Simulation summary

With hybrid DFT (HSE06), we obtain for Be<sub>Ga</sub> in wurtzite GaN (charge 0, spin 1/2, about C3v symmetry, nucleus: Ga with 4 N at 1.94 to 1.95 Å, 4.37 Å from the atom with the most spin, mean of 6 alike) a quadrupole coupling eQVzz/h of ⁶⁹Ga of 1.97 MHz, a field-gradient asymmetry η of 0.56, a net spin on the atom (in its Voronoi cell) of 0.001 electrons and a net d spin on the atom (in its PAW sphere) of 0.001 electrons.